Simulation summary

monoclinic P21/c Hf0.5Zr0.5O2 doped with 12.5% Ti on the cation sites, in-plane cell vectors of the polar phase's (111) plane scaled by -2% biaxial strain, own orientation of lowest energy, one special quasi-random Hf14Zr14Ti4O64 cell / PBEsol (remark: not checked against measurements; the monoclinic phase is strongly distorted) / pseudocubic lattice parameter, shortest axis 5.012 Å / median of the three pseudocubic lattice parameters 5.114 Å / pseudocubic long-axis length 5.327 Å
densified glassy SiO2 with a single La interstitial, ensemble mean over amorphous models, lowest-energy site in each / HSE06 on r²SCAN geometries (remark: not checked against measurements; the glass is a bond-switching model) / charge-state transition level (+3/+1) referenced to the VBM 3.50 eV
gallium nitride (GaN), Be interstitial paired with As substituting for N, charge +2, Cs symmetry, local vibrational mode: the 2nd highest of 7 / r²SCAN (remark: may lie within the host's longitudinal optical band) / kinetic energy distribution (KED) fraction for the Be atom in the defect 0.43 / fractional contribution to the mode's kinetic energy from the larger contributor of 2 nitrogen atoms 1.71 Å from the defect's beryllium 0.11 / KE(N)/KE(mode) for N at 1.71 Å from defect Be (lower ratio of 2 such atoms) 0.07 / vibration angle of the defect's Be atom with respect to the c-axis 88 °
zinc-blende GaP (F-43m), interstitial F, charge -1 / HSE06 (partly with r²SCAN force constants) + T-matrix (remark: not checked against measurements; the defect's scattering is probably a little low; a charged defect's resonance can depend on the cell's size) / first (lowest) phonon-scattering resonance frequency, from phase shifts, whether sharp or broad 2.3 THz
clean Ge(001)-2×1, strained by −3.0% in its plane, neutral In atom on Ge's site, 1.20 nm² cell / rev-vdW-DF2//r²SCAN+rVV10 (remark: r2SCAN+rVV10 missed its lab check) / ΔE(9→top), negative when favorable -0.99 eV / ΔE_seg (L9 → L2), <0 favourable -0.43 eV / third-layer segregation energy between the dimer rows, referenced to the ninth layer, negative if favourable -0.36 eV / fourth-layer segregation energy between the dimer rows, referenced to the ninth layer, negative if favourable -0.16 eV / segregation energy from the ninth to the fourth atomic layer (under a dimer row), negative if favourable -0.06 eV / ΔE_seg (L9 → L6), <0 favourable -0.06 eV
short-circuited NiAl/KNbO3/NiAl (001) heterostructure with Ni-terminated NiAl and with KNbO3 in the tetragonal P4mm phase, 16 cation planes thick, ending in NbO2 below and KO above, CsCl-type NiAl strained to fit the film, abrupt single-domain model, polarized toward the top interface, reached by spontaneous reversal from the opposite polarity / PBEsol on r²SCAN+rVV10 geometries (remark: the same calculation in HSE06 missed its lab check; sensitive to the k-mesh; carriers spilled into the film in r2SCAN+rVV10, so barriers and fields reflect a pinned band edge, not the interface) / electron injection barrier at the electrode from which the polarization points away -0.07 eV / Schottky barrier for electrons Φ_Bn (P toward the contact) -0.18 eV / hole injection barrier at the electrode from which the polarization points away 1.62 eV / hole Schottky barrier height with polarization pointing toward the interface 1.73 eV
gaseous MnCp(CO)2(PF3)⁺, cation of: dicarbonyl(cyclopentadienyl)(trifluorophosphine)manganese / ωB97M-V//ωB97X-D3(BJ) / lowest-energy spin multiplicity 2
hydroxyl-covered monoclinic HfO2(001) with 7.6 bridged OH groups per nm², band of the antisymmetric Hf-O stretch of OH bonded to two Hf (mixed with the antisymmetric Hf-O stretch of O bonded to two Hf and Mo; 2 modes per cell) at the reacting site before the step O-H* + O-MoO2Cl* → (O)2MoO2* + HCl (earlier: MoO2Cl2 binds at O-H and loses Cl as HCl), cell area 1.1 nm² / PBEsol (remark: not checked against measurements; less sure, as it couples to atoms that were held) / out-of-plane IR intensity per cell 6.2 km/mol
amorphous indium-gallium oxide (1:5 In:Ga), Ga atom (neighbours O at 1.82, 1.86, 1.88 and 1.97 Å; nearest metal Ga at 2.75 Å; 2.55 Å from the defect) at an O vacancy (charge +2; the missing O was bonded to 1 In and 2 Ga; nearest metals Ga at 2.4 Å, Ga at 2.6 Å, In at 2.6 Å, In at 3.0 Å and Ga at 3.1 Å) / HSE06 on r²SCAN geometries (remark: such values missed their lab check; a learned potential made the glass; includes a lasting rearrangement of the glass; the sign means little, as η is near 1) / gallium-71 quadrupolar coupling C_Q 27.3 MHz / EFG asymmetry parameter η 0.94
activated complex through which VOCl3 and SiH(CH3)3 exchange ligands in the gas phase to form VH(O)Cl2 and SiCl(CH3)3, reaction path with 2S+1 = 1 / ωB97X-D3(BJ) / r(V–Cl) for the bond being broken 2.33 Å / Mayer bond index of the breaking V···Cl bond 0.72 / r(Si–H) for the bond being broken 1.73 Å / Mayer bond index of the breaking Si···H bond 0.31 / r(V–H) for the bond being formed 1.65 Å / BO_Mayer(V–H) of the forming bond 0.59
gas-phase dissociative electron attachment e⁻ + GaMe2(hmds) → GaMe(hmds) + CH3⁻, hmds: bis(trimethylsilyl)amido / r²SCAN-D4//ωB97X-D3(BJ) (remark: not checked against measurements) / thermochemical threshold at 0 K 3.08 eV
cubic diamond (carbon), substitutional Zn atom, charge +1, spin 3/2, about Td symmetry, nucleus: C with 4 C at 1.53 to 1.54 Å, 3.72 Å from the atom with the most spin, mean of 12 alike / r²SCAN on HSE06 geometries / net unpaired spin inside the atomic Voronoi polyhedron 0.010 electrons
H diffusion along the Σ9 (221)[1-10] symmetric tilt grain boundary in fcc Cu / RPBE (remark: the same calculation in r2SCAN missed its lab check) / energy of H in the substitutional position above its ground-state configuration there 0.49 eV / relative stability of the H interstitial (energy above the lowest-energy H state there) 0.00 eV
one adsorbed magnesium atom at a step with a triangular microfacet (B type) on the (111) surface of silver / transition-state theory on PBEsol with r²SCAN+rVV10's prefactor (remark: the same calculation in r2SCAN+rVV10 missed its lab check on barriers; the prefactor is assumed, and may be tenfold off) / interlayer mass-transport rate per path, exchange mechanism, downward, at 25 °C 4.9e+09 s⁻¹ / interlayer mass-transport rate per path, exchange mechanism, downward, at 100 °C 1.7e+10 s⁻¹ / interlayer mass-transport rate per path, exchange mechanism, downward, at 250 °C 6.7e+10 s⁻¹
amorphous HfO2 film on amorphous Al2O3, interstitial H (charge -1; 4.7 Å into the amorphous Al2O3 from the interface; nearest its centre are H at 0.0 Å, Al at 1.8 Å and Al at 1.8 Å) in a stack / PBEsol on HSE06 geometries (remark: atoms' shifts narrowly missed their lab check; one small model of the interface) / defect-induced Al 2p core-level binding-energy shift without final-state effects, for an individual atom 3.1 Å from the defect centre -0.10 eV / defect-induced O 1s core-level binding-energy shift without final-state effects, for an individual atom 3.2 Å from the defect centre -0.10 eV / defect-induced O 1s core-level binding-energy shift without final-state effects, for an individual atom 3.3 Å from the defect centre -0.46 eV
TiSi (Pnma), randomly placed interstitial O atoms, 12.0 per 100 lattice sites / PBEsol (remark: a cell changed shape, which a film might not allow) / DOS at E_F 0.41 states/(eV atom)
gaseous Te(NH2)(NEt2), name: amido(diethylamido)tellurium / ωB97M-V//ωB97X-D3(BJ) (remark: the ion is at best metastable) / energy change of the cation on relaxation from the neutral geometry -0.86 eV
Ge(100)-(2×1), with one Cl on each dimer atom, etch step (*Ge)2(*GeCl)GeCl + H2O(g) → (*Ge)2GeCl(OH) + *GeHCl (H2O breaking the Ge-Ge dimer bond), 1.28 nm² cell / transition-state theory on r²SCAN+rVV10 (remark: this method missed its lab check on barriers) / log10(k/s⁻¹) for barrier crossing from the adsorbed state at 25 °C -10.2 / log10(k/s⁻¹) for barrier crossing from the adsorbed state at 250 °C -0.7 / log10(k/s⁻¹) for barrier crossing from the adsorbed state at 600 °C 4.3
HfF4(100), reaction Hf* + 4 F* + 2 THF(g) → Hf vacancy + HfF4(THF)2(g) at a top Hf atom (originally bonded to 6 F), 1.52 nm² surface cell / ωB97M-V//r²SCAN+rVV10 (remark: not checked against measurements) / overall reaction energy per removed atom 1.61 eV
amorphous indium-zinc oxide (1:1 In:Zn), O atom (bonded to 3 In and 1 Zn at 2.02 to 2.44 Å), defect-free, melt-quenched sample 7 / r²SCAN (remark: such values missed their lab check; a learned potential made the glass) / ¹⁷O quadrupolar coupling constant C_Q 2.94 MHz / EFG asymmetry parameter η 0.33
a-InGaZnO (In:Ga:Zn = 1:1:4), O atom (bonded to 1 In, 1 Ga and 2 Zn; 3.82 Å from the defect) at an O vacancy holding one H (charge +1; as H on metal; the missing O was bonded to 2 Ga and 2 Zn; nearest metals Ga at 1.8 Å, Ga at 1.9 Å, Zn at 2.5 Å, Zn at 2.7 Å and Zn at 3.3 Å) / LAK on r²SCAN geometries (remark: such values missed their lab check; a learned potential made the glass; includes a lasting rearrangement of the glass) / ¹⁷O quadrupolar coupling constant C_Q -3.39 MHz
a-InGaZnO (In:Ga:Zn = 2:3:1), Ga atom (with a share of the trapped electrons; neighbours O at 1.84, 1.96 and 2.15 Å; nearest metal In at 2.84 Å; 1.49 Å from the defect) at an O vacancy (charge 0; the missing O was bonded to 1 In and 2 Ga; nearest metals Ga at 1.5 Å, In at 1.9 Å, Ga at 2.4 Å, Ga at 3.3 Å and Ga at 3.7 Å) / r²SCAN ΔSCF (remark: not checked against measurements; a learned potential made the glass) / ΔE_B(Ga 2p) with respect to the pristine-film Ga average -0.59 eV
vanadium nitride (VN) (#187), Zn hopping between interstitial positions / r²SCAN (remark: not checked against measurements) / activation energy for migration in three dimensions 2.40 eV / highest saddle-point energy along the Zn diffusion path relative to bulk Zn 12.20 eV
SiH3Cl adsorbed on Ru/Si-terminated CsCl-type RuSi(110) precovered with 6.2 CO per nm², surface cell area 0.97 nm² / r²SCAN+rVV10//rev-vdW-DF2 (remark: the same calculation in rev-vdW-DF2 missed its lab check on clean surfaces; it may split as it lands; an adsorbed state may be short-lived) / change in adsorbate binding energy from the clean surface (positive = weakened, negative = strengthened) 0.62 eV
amorphous In-Zn oxide (In:Zn = 2:1), O atom (neighbours Zn at 2.06 Å (which has 4 O), In at 2.12 Å (5 O), In at 2.17 Å (6 O), In at 2.37 Å (6 O)), defect-free, quenched sample 6, 1 eV broadening, energy scale calibrated to ZnO's measured peak / r²SCAN with half a core hole (remark: not checked against measurements; a learned potential made the glass) / O K-edge σ_abs at peak 1 of 4 0.91 Mb / O K-edge XAS peak cross-section (peak 2 of 4) 0.97 Mb / σ_abs at the 3rd of 4 O K-edge peaks 0.93 Mb / maximum cross-section of the 4th of 4 peaks in the O K-edge absorption spectrum 0.41 Mb
HZO (HfZrO4) (#7), W substituting for Hf paired with N substituting for O, polar orthorhombic phase, Hf and Zr in alternate (001) planes, charge -1, spin 1, on the O site with 2 Hf and 2 Zr at a mean 2.19 Å, about C1 symmetry, nucleus: Zr with 6 O at 2.07 to 2.27 Å and 1 N at 2.09 Å, 3.4 Å from the atom with the most spin / HSE06 (remark: hardly checked against measurements for such a metal; the isotropic part lacks core polarization) / axial hyperfine parameter b of ⁹¹Zr (defined by A∥ = a + 2b) 0.43 MHz
α-cristobalite SiO2(101) with 4.9 single silanols per nm², reaction O-ZrI3* + H2O → O-ZrI2(OH)* + HI (co-reactant's ligand exchange; following O-H* + ZrI4 → O-ZrI3* + HI; the grafted Zr is bonded to one O and one OH of the surface), 1.63 nm² cell / r²SCAN+rVV10 (remark: charges from the smooth valence density) / AIM charge of the reacting Zr atom in the transition structure 2.42 e / AIM charge of the reacting I atom in the transition structure -0.39 e
bulk crystalline InF3 (R-3c), etch reaction InF3(s) + NMe3(g) → InF3(NMe3)(g) / RPBE//r²SCAN+rVV10 (remark: only r2SCAN+rVV10 has a lab check's verdict) / overall reaction energy per removed atom 0.75 eV
amorphous In-Ga-Zn oxide (In:Ga:Zn = 4:1:1), O atom (bonded to 3 In and 1 Zn; 3.87 Å from the defect) at interstitial H (charge -1; as H on metal; nearest metals In at 1.8 Å, In at 2.1 Å, Zn at 3.0 Å, In at 3.1 Å and In at 3.4 Å) / HSE06 on r²SCAN geometries (remark: such values missed their lab check; a learned potential made the glass; usually not the lowest form at this charge) / ¹⁷O quadrupolar coupling constant C_Q 2.69 MHz
otherwise clean AlAs(110) surface, reaction CH3* → CH2* + H* (decomposition of an adsorbed fragment; the group's H moves to a surface Al atom that is two bonds from its site, and its C atom bonds to a surface As atom that is bonded to its site) at two bonded surface atoms (Al-CH3 and As-H), 1.36 nm² supercell / transition-state theory on rev-vdW-DF2//r²SCAN+rVV10 (remark: r2SCAN+rVV10 missed its lab check on barriers) / log₁₀ k at 400 °C (barrier crossing, k in s⁻¹) -7.9 / log₁₀ k at 550 °C (barrier crossing, k in s⁻¹) -4.2 / log₁₀ k at 700 °C (barrier crossing, k in s⁻¹) -1.6
rhombohedral perovskite lanthanum aluminate, Ni substituting for Al, total magnetic moment 1 μB for q = 0 and 2 μB for q = -1 / HISS + one-dimensional multiphonon theory with HSE06 coupling (remark: from an extrapolated curve; other routes probably dominate; such values missed their lab check badly, and real capture can be far faster) / direct multiphonon-emission cross section for valence-band hole capture at 300 K, q = -1 1.4e-15 cm²
a shorted capacitor of polar (Pca21) Hf0.5Zr0.5O2 (001) between Ta-ended TaN(111) electrodes, 8 cation planes thick, ordered alloy, rock-salt TaN strained to fit the film, abrupt single-domain model, polarization counted from cubic fluorite, with 1/2 O removed and 1/2 N added for each outermost cation at its top interface, polarized away from the top interface, at the interface that the polarization points away from / r²SCAN+rVV10 (remark: not checked against measurements; an electrode reconstructed) / largest outward offset of the film's O from its terminal cation layer 1.68 Å